| Crystal | Symmetry | System | Theory | Calculated Eg [eV] | experiment |
|---|---|---|---|---|---|
| 1T-Se2Sn | P-3m1 | applied [11-20]–[1-100] shear of +3% | HSE06+D3 | 1.26 | unstrained Se2Sn (P-3m1): band gap 1.0 eV |
| C2NbVW2 | Pm | in the unit cell of TaNbW2C2 | HISS | 0.00 | - |
| Ge3Pt4Si | Cm | - | SCAN | 0.00 | - |
| CdMgTe7Zn5 | Cm | - | GW (G0W0 from r2SCAN) | 2.40 | - |
| Na2O6TeTi | R3 | (0001) plane strained biaxially by -0.8% | M05 | 5.53 | - |
| Si7C | Pmm2 | -1.2% uniaxial strain along [010] | DFT-HSE06 | 0.22 | - |
| CsF6RbTe | P3 | - | r2SCAN+SOC | 5.09 | - |
| AsBe2Na2P | P-6m2 | - | DD-RSH-CAM | 2.12 | - |